Crystal, Case, Method, Remark, Result
an extra In atom in amorphous Mo2C, "relaxed from the largest voids, mean over sites", DFT (r2SCAN), this method missed its lab check; a learned potential made the glass; single hops understate the barrier to diffusion, barrier of the easiest single hop 2.28 eV; solution energy at the easiest hop's saddle (against bulk In) 4.43 eV
Pd_i in amorphous Ru50Ti50, "starting positions at the largest voids, after relaxation, mean over sites", DFT (r2SCAN), this method missed its lab check; a learned potential made the glass; single hops understate the barrier to diffusion, barrier of the easiest single hop 1.20 eV
an extra La atom in amorphous Cu50Zr50, "relaxed from the largest voids, mean over sites", DFT (r2SCAN), this method missed its lab check; a learned potential made the glass; single hops understate the barrier to diffusion, barrier of the easiest single hop 1.43 eV
an extra Nb atom in amorphous TaC, "relaxed from the largest voids, mean over sites", DFT (r2SCAN), this method missed its lab check; a learned potential made the glass; the glass settled further at some sites; other atoms move most in some hops; single hops understate the barrier to diffusion, barrier of the easiest single hop 2.22 eV